Calculated properties

LiSiSe2 [P2/c] | HSE06 hybrid DFT | theoretical least direct gap 2.62 eV | theoretical band gap with spin-orbit coupling 2.59 eV